## low quartz (O2Si), Cu on the Si site (CuSi), charge -1, spin 1, about C2 symmetry, nucleus: O with 1 Si at 1.58 Å and 1 Cu at 1.81 Å, 1.81 Å from the atom with the most spin, mean of 2 alike
HSE06 results
¹⁷O Fermi contact term: -16.6 MHz
¹⁷O dipolar hyperfine coupling T (A∥ = a_iso + 2T): -10.1 MHz
¹⁷O NQCC: -3.82 MHz
asymmetry parameter η: 0.84
spin density integrated over the atom's Voronoi cell: 0.154 electrons
l = 0 projected spin population in the atom's PAW sphere: 0.005 electrons